Simulation summary

r2SCAN gives an O atom (bonded to 1 In, 1 Ga and 2 Zn; to 1 In, 1 Ga and 1 Zn without the defect; 2.24 Å from the defect) at an O vacancy holding one H (charge +1; as H on metal; the missing O was bonded to 1 Ga and 2 Zn; nearest metals Ga at 1.7 Å, Zn at 1.8 Å, Zn at 2.4 Å, Zn at 3.3 Å and Zn at 3.4 Å) in amorphous InGaZnO4 of low density (5.53 g/cm³) (remark: not checked against measurements; a learned potential made the glass; without the cell's charged background, about 0.2 eV higher per unit of positive charge; with the core hole its sign may differ) an initial-state ΔBE(O 1s) vs. the O mean in the defect-free film of 0.39 eV and an O 1s binding energy shift in the initial-state approximation, relative to the same atom without the defect of 0.43 eV.